Simulation summary

Calculations on a two-dimensional structure of WS2 (tungsten(IV) sulfide) with GGA-PBE yield a conduction band minimum below the vacuum level of 3.9 eV.
With GGA-PBE, we obtain for a sheet of BiSbSeTe2 (remark: doubtful) a conduction band minimum below the vacuum level of 4.5 eV.
Calculations on a sheet of CdTeMoO6 with PBE0@PBE yield a conduction band minimum below the vacuum level of 3.9 eV.
Calculations on a two-dimensional structure of SnSe2 (stannic selenide) with SCAN yield a conduction band minimum below the vacuum level of 5.3 eV.
Calculations on a two-dimensional structure of KBiCl4 (lattice fixed to that of AgBiCl4) with r²SCAN yield a conduction band minimum below the vacuum level of 4.6 eV.
Calculations on a two-dimensional structure of GeS2 (germanium disulphide) with GGA-PBEsol yield a conduction band minimum below the vacuum level of 4.2 eV.
With GGA-PBEsol, we obtain for a two-dimensional structure of InSbSe3 (remark: doubtful) a conduction band minimum below the vacuum level of 4.6 eV.
With GGA-PBE, we obtain for a sheet of BSb a conduction band minimum below the vacuum level of 4.2 eV.
With AM05, we obtain for a two-dimensional structure of InS (indium(II) sulfide) (uniaxial strain εxx = -2.4%, x ∥ shortest lattice vector) a conduction band minimum below the vacuum level of 4.3 eV.
Calculations on a two-dimensional structure of CuAlI4 (biaxial strain ε∥ = +0.5%) with HSE03 yield a conduction band minimum below the vacuum level of 4.2 eV.
Calculations on a sheet of WMo2Re2S10 (+3.6% biaxial strain in its plane) with GGA-PBE yield a conduction band minimum below the vacuum level of 4.5 eV.
With WC, we obtain for a two-dimensional structure of CaH4ZnO4 (biaxial strain ε∥ = +0.5%) a conduction band minimum below the vacuum level of 1.4 eV.